Calculated properties

Calculations on a surface O atom (bonded to 2 H and Al; donating an H bond to Br; 0.1 Å below the adsorbate-free surface's top heavy atom) beside reacted HBr (split into Br (with no bond to the surface) and H (on O)) on amorphous Al2O3 with 7.2 OH groups/nm² (adsorbed at a surface density of 0.90 × 10¹⁴ per cm²) with r2SCAN+rVV10 (remark: one small patch, and a learned potential made the glass; the surface is metastable, as it has a lower form; other products may be lower) yield a shortest O–H bond of 0.97 Å, a distance from O to its farthest bonded H neighbor of 1.02 Å, a length of the O–Al bond of 1.89 Å and a H···Br hydrogen-bond length (as donor) of 2.03 Å.

With r2SCAN+rVV10, we obtain for an O atom (bonded to 2 H, and to Hf of the surface; donating an H bond to O) of intact adsorbed H2O on bare monoclinic HfO2(-111) (coverage 0.76 per nm²) (remark: at best metastable, as a reacted form is lower) a shortest O–H bond of 0.96 Å, a distance from O to its farthest bonded H neighbor of 1.06 Å, an adsorbate–substrate bond distance d(O–Hf) of 2.22 Å, a H···O hydrogen-bond length (as donor) of 1.45 Å and a z coordinate relative to the highest non-hydrogen atom of the slab without adsorbate of 0.7 Å.